DFT results

crystal; symmetry; method; net spin moment [μ_B/atom]
tetragonal Hf₃Ir₅B₂; P4/mbm, No. 127; r²SCAN; 0.00
orthorhombic aluminium antimonate; Cmmm, No. 65; r²SCAN; 0.00
monoclinic aluminium triiodide; P2₁/c, No. 14; r2SCAN+rVV10; 0.00
trigonal LuZr₂N; P3m1, No. 156; r2SCAN+rVV10; 0.07